- IGZO [P2/m, #10], complex of a lithium-on-zinc substitution and a nitrogen-on-oxygen substitution, row-wise ordering of Ga and Zn, pseudo-C1 defect with charge q = +3 and electron spin S = 1/2, O lattice site with a coordination shell of 2 Ga and 2 Zn at ⟨d⟩ = 1.99 Å: HSE06 summed spin population Σρ(Ga) 0.01 electrons, summed spin population Σρ(In) 0.01 electrons, summed spin population Σρ(Li) 0.03 electrons, summed spin population Σρ(N) 0.62 electrons, summed spin population Σρ(O) 0.33 electrons, summed spin population Σρ(Zn) 0.00 electrons
- monoclinic gallium oxide, complex of a nitrogen-on-oxygen substitution and a gallium monovacancy, q = +3, S = 1/2, Ga site (4 O neighbors, d<sub>avg</sub> = 1.84 Å) and O site (3 Ga neighbors, d<sub>avg</sub> = 1.91 Å), near-Cs symmetry: PBEsol on HSE06 geometries summed spin population Σρ(Ga) 0.04 electrons, summed spin population Σρ(N) 0.42 electrons, summed spin population Σρ(O) 0.54 electrons
- wurtzite GaN [P63mc], Sb on N's site, charge +1, spin 1/2, about C1 symmetry: DD-PBE0 on HSE06 geometries summed spin population Σρ(Ga) 0.18 electrons, summed spin population Σρ(N) 0.44 electrons, summed spin population Σρ(Sb) 0.38 electrons
- zinc blende gallium phosphide [F-43m, #216], complex of a gallium monovacancy and a phosphorus monovacancy, spin-1/2 center with charge -1, near-Cs symmetry: r2SCAN on HSE06 geometries (remark: this charge is never the stable one) summed spin population Σρ(Ga) 0.73 electrons, summed spin population Σρ(P) 0.27 electrons